Computed values

With an optimally tuned hybrid (PBE-based), we obtain for SrAg2SnS4 (space group I222) a tuned percentage of short-range HF exchange of 27.7 % and a spread of the Wannier function used for tuning of 2.17 Å².
Calculations on BeHgSe2 (space group I-42d) with r2SCAN yield an a-axis lattice thermal conductivity at 300 K (r2SCAN, phonon BTE) of 1.63 W/(m K), a lattice thermal conductivity along the b axis at 300 K (BTE, r2SCAN) of 1.63 W/(m K), a lattice thermal conductivity κ_L in the c direction at 300 K from the phonon BTE with the r2SCAN functional of 1.43 W/(m K), a phonon mean-free-path at a normalised accumulated thermal conductivity of 0.5 at 300 K (Peierls–Boltzmann equation, r²SCAN) of 77.5 nm, a mean κ_lat at 300 K with no phonon–isotope scattering (r2SCAN phonon BTE) of 1.57 W/(m K) and a four-phonon scattering rate of heat-carrying phonons normalized to their total rate at 300 K (Boltzmann equation, r2SCAN functional) of 24.5 %.
With r2SCAN, we obtain for Ge2Mg6Si (space group Immm) a crystallographic density D_x of 2.75 g cm⁻³, an E_hull (compound itself excluded from the hull) of 0 meV/atom and a crystal binding energy relative to isolated atoms of 2.82 eV/atom.
With PBEsol, with HSE06's band energies, we obtain for CdSc2S4 (space group Fd-3m) (carriers: electrons) a μ_e (best axis, full e–ph matrix elements) of 180 cm² V⁻¹ s⁻¹, an electron weighted mobility μ_w (mobility × DOS mass^(3/2)) of 31 cm² V⁻¹ s⁻¹, an electron momentum scattering time of 34 fs, an n-type Seebeck coefficient magnitude predicted by that model for 10¹⁸ carriers/cm³ of 290 μV/K, an acoustic phonon contribution to electron resistivity (to the nearest 5%) of 0.00 % and a m*_DOS (electrons, HSE06 bands) of 0.30 m_0.
Calculations on O4Sc2Y (space group Cmcm) with linear response in r2SCAN yield a total EPC strength of 0.36.
With HSE06, we obtain for GaAlSb2 (space group P-4m2) a κ_lat (a axis, 300 K, HSE06 BTE) of 47.57 W/(m K), a BTE-calculated LTC along the b axis at 300 K using HSE06 of 47.57 W/(m K), a component of the lattice thermal conductivity tensor along c at 300 K (DFT-HSE06, BTE) of 42.99 W/(m K), a mean free path above which phonons carry half of the heat at 300 K (Boltzmann transport, HSE06) of 1290.6 nm, an isotopically pure mean κ_L at 300 K (HSE06, BTE) of 47.05 W/(m K) and a four-phonon scattering fraction for heat-carrying phonons at 300 K (BTE, HSE06) of 18.2 %.
With Boltzmann equation in r2SCAN, we obtain for CuGaSSe (space group I212121) a wave-like tunneling fraction of the lattice thermal conductivity at 300 K from the Boltzmann transport equation with r2SCAN of 1.70 %, a ratio of maximum to minimum directional lattice thermal conductivity at 300 K from the Boltzmann transport equation with the r2SCAN functional of 1.05, a lattice thermal conductivity along the least conductive direction at 300 K (BTE, r2SCAN) of 6.92 W/(m K), an average relative linewidth ⟨Γ/ω⟩ at 300 K from the r2SCAN phonon Boltzmann equation of 2.27 % and a Tr(κ_L)/3 at 300 K from DFT (r2SCAN) and the Boltzmann transport equation of 7.11 W/(m K).
Calculations on Ag2BiO3 (space group Pnn2) with AMSET (on r2SCAN's bands) yield an electron mobility (μ_e) in the PD of 3.0 cm² V⁻¹ s⁻¹ and a μ_p in the photodiode of 14.3 cm² V⁻¹ s⁻¹.